Calculated properties

LaAuSbS in R$\bar{3}$m | r2SCAN+rVV10 | mean atoms-in-molecules (AIM) basin volume for La: 22.0 Å3 | mean atoms-in-molecules (AIM) basin volume for Au: 28.9 Å3 | mean atoms-in-molecules (AIM) basin volume for Sb: 26.3 Å3 | mean atoms-in-molecules (AIM) basin volume for S: 29.3 Å3
Y2Sc4Te9 in P-3c1 | DFT-HSE06 | calculated minimum direct band gap: 1.38 eV | calculated E$_g$ (with SOC): 1.02 eV | calculated minimum direct band gap with spin-orbit coupling: 1.10 eV
platinum telluride (Pt$_2$Te) in P6$_3$/mmc | DFT-r2SCAN | Drude plasma frequency: 6.10 eV | root-mean-square Fermi velocity: 7.55 ×10⁵ m/s | product of resistivity and mean free path: 10.8 ×10⁻¹⁶ Ω m² | minimum plasma frequency: 5.60 eV | Drude plasma energy (maximum over directions): 7.00 eV | ρλ product along the best axis: 8.33 ×10⁻¹⁶ Ω m²
intermetallic Sc$_6$Rh$_2$Sn in Immm | DFT-r2SCAN | average Bader charge of Sc: 1.22 e | average Bader charge of Rh: -2.54 e | average Bader charge of Sn: -2.25 e
gold arsenide (AuAs$_2$) in Pnnm | DFT-r2SCAN | calculated energy gap: 0.00 eV
KNa2PbF8 in P2/m | DFT-r2SCAN | occupation n_2p per F atom: 5.6 | centroid of the occupied F 2p PDOS (E$_{VBM}$ = 0): -1.05 eV
Rh2Pt8Sb in C2/m | DFT-r2SCAN | ρλ product along the least favorable axis: 15.2 ×10⁻¹⁶ Ω m² | spin polarization of the current: 22 %
intermetallic CeSn$_3$ in Pm$\bar{3}$m | DFT-r2SCAN | mean atoms-in-molecules (AIM) basin volume for Ce: 21.9 Å3 | mean atoms-in-molecules (AIM) basin volume for Sn: 28.1 Å3
CeMo$_2$SbO$_9$ in C2/c | r2SCAN+U | hull distance: 11 meV per atom | volumetric mass density: 4.54 g cm⁻³
scandium zirconium iron telluride (Sc$_3$Zr$_3$FeTe$_2$) in P$\bar{6}$2m | DFT-r2SCAN | largest spin magnetic moment in an atom-centered sphere: 2.28 μB
intermetallic CaAgAu$_2$Ga in I$\bar{4}$m2 | DFT-r2SCAN | intensity reflection coefficient at 450 nm: 63 % | intensity reflection coefficient at 550 nm: 72 % | intensity reflection coefficient at 633 nm: 76 % | intensity reflection coefficient at 650 nm: 76 %
Zn12InGa7 in R-3m | DFT-r2SCAN | average Bader charge of Zn: 0.01 e | average Bader charge of In: 0.29 e | average Bader charge of Ga: -0.06 e